Simulation summary

Task: estimate the DFT-r2SCAN result for a 2D form of chromium diselenide (CrSe₂) (remark: not the ground state).
Answer: E_vac − EF 6.08 eV